Computed values

* Li6Ce2Bi3As [Cm]: DFT (PBEsol) heat of formation -0.70 eV/atom
* monoclinic Ti₅Ru₈Al₃ [P2/m, monoclinic], neutral ruthenium monovacancy (next to 6 Ru and 8 Ti), 32-atom cell, μ_i = μ_i(pure element): hybrid DFT (HSE06) (remark: doubtful: it includes the strain energy of another functional's geometry) formation energy 3.78 eV